Q: What does r2SCAN+SOC give for an Au5Zn2Al2(110) slab (space group C2/m) (8.2 Å thick film) (remark: doubtful: it includes the strain energy of another functional's geometry)?
A: The surface energy per unit area is 0.97 J/m2.

Q: What does DFT-HSE06 give for Rb2KCu3As2 (space group R-3m)?
A: The Voigt–Reuss–Hill shear modulus is 7.99 GPa, the Young's modulus (Voigt–Reuss–Hill average) is 21.58 GPa, the elastic stiffness coefficient c11 is 38.09 GPa, the elastic stiffness coefficient c12 is 11.74 GPa, the elastic stiffness coefficient c13 is 18.13 GPa and the elastic stiffness coefficient c33 is 47.58 GPa.